Computed values

r²SCAN run on (001)-oriented SrRhAl4 surface (space group Pmma) finished: work function = 2.58 eV
r²SCAN run on Ti3C2P (space group P63/mmc), (10-10) surface finished: work function = 4.47 eV
r2SCAN+rVV10 run on (11-26)-oriented InSnTe2 surface (space group R-3m) finished: work function = 4.38 eV
r²SCAN run on (110)-oriented Ca3AgSn3 surface (space group Imm2) finished: work function = 3.57 eV
r²SCAN run on (111)-oriented Ra2Ge surface (space group Fm-3m) finished: work function = 1.85 eV
r2SCAN+rVV10 run on (10-10)-oriented Lu2Se surface (space group P6_3/mmc) finished: work function = 4.01 eV
r²SCAN run on (310)-oriented Sc5As2 surface (space group C2/c) finished: work function = 3.39 eV
r²SCAN run on (111)-oriented LaPd3S4 surface (space group Pm-3n) finished: work function = 4.38 eV
r²SCAN run on (101)-oriented BaTi2Nb2O6 surface (space group P4/mmm) finished: work function = 3.02 eV
r²SCAN run on (101)-oriented SrAg2In5 surface (space group Immm) finished: work function = 3.58 eV
GGA-PBEsol run on (221)-oriented HfAu surface (space group Pm-3m) finished: work function = 3.99 eV
r²SCAN run on (111)-oriented CaGeN surface (space group P4/nmm) finished: work function = 3.15 eV
r²SCAN run on (121)-oriented Hf3PtN surface (space group Pnma) finished: work function = 3.04 eV
r²SCAN run on (211)-oriented Hf2TaGe2 surface (space group P4/mbm) finished: work function = 4.10 eV
r²SCAN run on (0001)-oriented Y2AsBr2 surface (space group R-3m) finished: work function = 3.81 eV
r²SCAN run on (111)-oriented ω-IrCu2Al7 surface finished: work function = 4.22 eV
r²SCAN run on (102)-oriented HfCuGeAs surface (space group P4/nmm) finished: work function = 4.17 eV
r²SCAN run on SrRh2Ga3 (space group Cmcm), (100) surface finished: work function = 2.69 eV
r²SCAN run on (001)-oriented Hf2Pd3P3 surface (space group Pnma) finished: work function = 4.63 eV
r²SCAN run on (112)-oriented Mo3Si4 surface (space group I4/mmm) finished: work function = 4.15 eV
r2SCAN+rVV10 run on (0001)-oriented Sc2TeI2 surface (space group R-3m) finished: work function = 3.66 eV
r2SCAN+rVV10 run on (130)-oriented NaSn3Se4 surface (space group Cmmm) finished: work function = 4.51 eV
r2SCAN+rVV10 run on (201)-oriented Sc3Se2S2 surface (space group C2/m) finished: work function = 4.10 eV
r2SCAN+rVV10 run on (001)-oriented Ba3Cd2Bi2Sb2 surface (space group C2/m) finished: work function = 3.41 eV
r²SCAN run on (31-1)-oriented Y2C2Te surface (space group C2/c) finished: work function = 3.21 eV
r2SCAN+rVV10 run on (10-13)-oriented ThHg2 surface (space group P6_3/mmc) finished: work function = 3.58 eV
r²SCAN run on Mn2CoGe (space group Imm2), (010) surface finished: work function = 4.49 eV
r²SCAN run on Ni2PtGa (space group P4/mmm), (110) surface finished: work function = 4.51 eV
r²SCAN run on (102)-oriented ZrTi2Sb surface (space group P4_2/mmc) finished: work function = 3.79 eV
r²SCAN run on V3Mo3Si2 (space group R32), (10-10) surface finished: work function = 4.14 eV
r²SCAN run on (112)-oriented monoclinic Cu6Sn5 surface finished: work function = 4.42 eV
r²SCAN run on (11-21)-oriented SrLa2Ga6 surface (space group P6/mmm) finished: work function = 3.59 eV